Q: What does rVV10 give for YHBr2 in P63/mmc, No. 194?
A: The density is 4.634 g/cm³, the average nearest-neighbor distance is 2.586 Å, the lattice parameter a is 3.849 Å, the unit cell dimension c is 13.95 Å and the Y-site bond length averaged over the 3 nearest neighbours is 2.222 Å.